DFT results

monoclinic Ta3NbO10 (space group Cm, no. 8) by PBEsol => mass density 6.845 g/cc, mean distance to the closest neighbouring atom 1.930 Å, a-axis length 7.685 Å, unit-cell parameter b 7.721 Å, cell length c 6.787 Å, lattice angle β of the conventional cell 106.5 deg
orthorhombic LaAlO3 (space group Imma, no. 74) by PBEsol => mass density 6.580 g/cc, mean distance to the closest neighbouring atom 2.010 Å, a-axis length 5.340 Å, unit-cell parameter b 7.540 Å, cell length c 5.363 Å, mean separation ⟨d⟩ between aluminum and its 6 closest neighbors 1.900 Å [measured: LaAlO3 (rhombohedral perovskite, R-3c): density 6.51 g/cm³]
rhombohedral Fe2Co2PdPtMnNi (space group R3m, no. 160) by PBE => mass density 10.30 g/cc, mean distance to the closest neighbouring atom 2.523 Å, a-axis length 2.700 Å, cell length c 49.37 Å, mean separation ⟨d⟩ between nickel and its 12 closest neighbors 2.641 Å, mean separation ⟨d⟩ between manganese and its 12 closest neighbors 2.659 Å
monoclinic Se2S (space group C2, no. 5) by PBE+D3(BJ) => mass density 4.403 g/cc, mean distance to the closest neighbouring atom 2.268 Å, mean separation ⟨d⟩ between selenium and its 2 closest neighbors 2.351 Å, mean separation ⟨d⟩ between sulfur and its 2 closest neighbors 2.268 Å
cubic Cd4S3O (space group P-43m, no. 215) by PBEsol => mass density 5.258 g/cc, mean distance to the closest neighbouring atom 2.334 Å, a-axis length 5.619 Å, mean separation ⟨d⟩ between oxygen and its 4 closest neighbors 2.230 Å, mean separation ⟨d⟩ between sulfur and its 4 closest neighbors 2.508 Å
Mg2Cd6Se4TeS3 (space group Cm) by PBEsol => mass density 4.881 g/cc, mean distance to the closest neighbouring atom 2.553 Å, a-axis length 13.81 Å, unit-cell parameter b 8.471 Å, cell length c 10.07 Å, lattice angle β of the conventional cell 133.1 deg
cubic KRb2Bi (space group F-43m, no. 216) by r²SCAN => mass density 4.017 g/cc, mean distance to the closest neighbouring atom 3.831 Å, a-axis length 8.848 Å, mean separation ⟨d⟩ between rubidium and its 8 closest neighbors 3.831 Å, mean separation ⟨d⟩ between potassium and its 8 closest neighbors 3.831 Å
monoclinic Sc3AlN4 (space group P21/m, no. 11) by PBE => mass density 4.188 g/cc, mean distance to the closest neighbouring atom 2.179 Å, a-axis length 5.421 Å, unit-cell parameter b 3.124 Å, cell length c 10.35 Å, lattice angle β of the conventional cell 99.59 deg
Cs5KZnSe4 (space group Cc) by PBE => mass density 3.995 g/cc, mean distance to the closest neighbouring atom 3.101 Å, a-axis length 11.01 Å, unit-cell parameter b 19.11 Å, cell length c 8.578 Å, lattice angle β of the conventional cell 91.74 deg
rhombohedral AsI3 (space group R-3, no. 148) by PBE+D3(BJ) (remark: doubtful) => mass density 5.213 g/cc, cell length c 20.02 Å [measured: density 4.73 g/cm³ (hexagonal, 298 K), c = 21.436 Å (BiI3 type)]
Si6Ge3CSn2 (space group P1) by PBEsol => mass density 4.289 g/cc, mean distance to the closest neighbouring atom 2.221 Å, a-axis length 6.697 Å, unit-cell parameter b 6.699 Å, cell length c 6.721 Å, mean separation ⟨d⟩ between germanium and its 4 closest neighbors 2.444 Å
monoclinic Mo2RuIrO8 (space group P2/m, no. 10) by r²SCAN => mass density 7.761 g/cc, mean distance to the closest neighbouring atom 1.959 Å, a-axis length 4.725 Å, unit-cell parameter b 2.937 Å, cell length c 9.455 Å, lattice angle β of the conventional cell 90.80 deg
hexagonal Sn3Ge3P2N6 (space group P-6, no. 174) by PBEsol => mass density 4.904 g/cc, mean distance to the closest neighbouring atom 1.973 Å, a-axis length 9.283 Å, cell length c 3.267 Å, mean separation ⟨d⟩ between nitrogen and its 3 closest neighbors 1.958 Å, mean separation ⟨d⟩ between phosphorus and its 3 closest neighbors 2.397 Å
monoclinic Y2Al3InN6 (space group C2/m, no. 12) by r²SCAN => mass density 5.720 g/cc, mean distance to the closest neighbouring atom 2.151 Å, a-axis length 16.25 Å, unit-cell parameter b 3.167 Å, cell length c 5.461 Å, lattice angle β of the conventional cell 109.0 deg
monoclinic TeSeO6 (space group C2, no. 5) by PBE+D3(BJ) => mass density 4.795 g/cc, mean distance to the closest neighbouring atom 1.859 Å, a-axis length 5.022 Å, unit-cell parameter b 8.692 Å, cell length c 5.081 Å, lattice angle β of the conventional cell 109.1 deg
tetragonal Na2SnBi5 (space group I4/mmm, no. 139) by r²SCAN => mass density 8.525 g/cc, mean distance to the closest neighbouring atom 3.444 Å, a-axis length 7.027 Å, cell length c 9.544 Å, mean separation ⟨d⟩ between tin and its 12 closest neighbors 3.467 Å, mean separation ⟨d⟩ between bismuth and its 12 closest neighbors 3.467 Å
monoclinic Ta3Zr2NbSn2 (space group Pm, no. 6) by PBEsol => mass density 11.42 g/cc, mean distance to the closest neighbouring atom 2.708 Å, a-axis length 5.287 Å, unit-cell parameter b 5.403 Å, cell length c 5.372 Å, lattice angle β of the conventional cell 90.38 deg
trigonal SnGe2S3Se3 (space group P31m, no. 157) by PBE+D3(BJ) => mass density 5.003 g/cc, mean distance to the closest neighbouring atom 2.509 Å, a-axis length 6.222 Å, cell length c 5.910 Å, mean separation ⟨d⟩ between germanium and its 6 closest neighbors 2.509 Å, mean separation ⟨d⟩ between tin and its 6 closest neighbors 2.632 Å
Si4GeC (space group Pm) by PBEsol => mass density 3.363 g/cc, mean distance to the closest neighbouring atom 2.106 Å, a-axis length 7.381 Å, unit-cell parameter b 3.267 Å, cell length c 8.345 Å, lattice angle β of the conventional cell 104.8 deg
monoclinic Hf2TiSi3C6 (space group Cm, no. 8) by PBE => mass density 6.079 g/cc, mean distance to the closest neighbouring atom 1.963 Å, a-axis length 5.660 Å, unit-cell parameter b 9.805 Å, cell length c 5.836 Å, lattice angle β of the conventional cell 108.8 deg
A15 Nb3Ga (space group Pm-3n, no. 223) by PBEsol => mass density 8.631 g/cc, mean distance to the closest neighbouring atom 2.635 Å, a-axis length 5.118 Å, mean separation ⟨d⟩ between niobium and its 14 closest neighbors 2.974 Å [measured: a = 5.171 Å (Cr3Si type, annealed)]
monoclinic In2Sc3GaN6 (space group Cm, no. 8) by PBEsol => mass density 5.093 g/cc, mean distance to the closest neighbouring atom 2.055 Å, a-axis length 18.12 Å, unit-cell parameter b 3.468 Å, cell length c 5.378 Å, lattice angle β of the conventional cell 90.11 deg
tetragonal Cs2AgInCl4F2 (space group I4/mmm, no. 139) by r²SCAN => mass density 4.295 g/cc, mean distance to the closest neighbouring atom 2.610 Å, a-axis length 7.433 Å, cell length c 9.354 Å, mean separation ⟨d⟩ between chlorine and its 2 closest neighbors 2.628 Å, mean separation ⟨d⟩ between fluorine and its 2 closest neighbors 2.338 Å
ReW2O9 (space group P-3m1) by LDA => mass density 7.169 g/cc, mean distance to the closest neighbouring atom 1.877 Å, a-axis length 5.343 Å, cell length c 6.539 Å, mean separation ⟨d⟩ between rhenium and its 6 closest neighbors 1.871 Å, mean separation ⟨d⟩ between tungsten and its 6 closest neighbors 1.897 Å